* Ba6O18PtTi5 (P3m1): an optimally tuned hybrid (PBE-based, with a spin-orbit correction) calculated lowest direct band gap minus fundamental band gap from the optimally tuned hybrid 0.16 eV
* Sc6Ni2Ge (Immm), (121) surface, no spin: DFT-r2SCAN surface formation energy 1.40 J/m^2
* Al5HfNi2 (I4/mmm), (001) facet: RPBE chlorine adsorption energy calculated with the RPBE functional -1.77 eV
* CdGaSbTe (R3m), (01-18) facet: r2SCAN+rVV10 electron affinity (semilocal DFT) 4.67 eV, ionization energy (IE) calculated with a semilocal XC functional 5.00 eV
* CGe3Nd5 (P-31m): DFT-r2SCAN (remark: 4f moments left out; the magnetic order is undecided) total magnetic moment per atom 0.09 μB per atom
* O20Sb12Sn (I23): DFT-HSE06 calculated min. direct gap 3.72 eV
* zirconium triselenide (ZrSe3) (P21/m): optB86b-vdW crystal density 5.72 g/cc, energy above the convex hull of competing phases -56 meV/atom
* Ag7Cr8FeS32Zr8 (Fmm2): DFT-r2SCAN (remark: the magnetic order is undecided) total magnetic moment per atom 0.00 μB per atom